Calculated properties

MgMoO4·H2O (No. 2) | r²SCAN | average on-site harmonic force constant for magnesium: 154 N/m | average on-site harmonic force constant for molybdenum: 995 N/m | average on-site harmonic force constant for oxygen: 337 N/m | average on-site harmonic force constant for hydrogen: 279 N/m
tetragonal zirconium dioxide | r²SCAN | most intense Raman peak: 300 cm^-1 | percent of the area under the Raman spectrum due to the strongest band: 52 | absolute Raman scattering efficiency of the strongest line: 390 ×10⁻⁹ per cm per sr | sum of the scattering efficiencies of all Raman lines: 750 ×10⁻⁹ per cm per sr | ⟨ε_∞⟩: 5.07; vs lab value: electronic permittivity = 4.9 (tetragonal, orientation average)